Simulation summary

dissociation of adsorbed CHNH2 into adsorbed NH2 and CH on the Al-terminated (110) surface of D0₂₃ ZrAl3
functional: rev-vdW-DF2
breaking C-N bond distance at the TS: 2.20 angstrom
rigid-slab imaginary frequency at the first-order saddle point, given as a positive number: 317 cm⁻¹
transition-state net Bader charge of the adsorbate: -1.84 e
ZPE difference between transition state and initial state: -0.11 eV